First-principles data

Formula & Space group & Method & Remark & Formation energy [eV per atom] \\
\hline
InWHf2 & #123 & RPA@r2SCAN & - & -0.1 \\
TaTiRu4Rh2 & P4/mmm & PET-OMat-S (machine-learned potential) & - & -0.3 \\
Ca3AgMg2 & P4/mmm & PBEsol & - & -0.2 \\
Cu3Cr & #225 & HSE06 & not the ground state & 0.1 \\
Ir3Hf & #221 & revTPSS & - & -0.8 \\
Be4HgSSe4 & #160 & SOGGA & - & -0.6 \\
Al2Sn4O11 & P-1 & rVV10 & - & -2.1 \\
NaAg3ZrTe4 & P-43m & LDA & doubtful: it includes the strain energy of another functional's geometry & -0.4 \\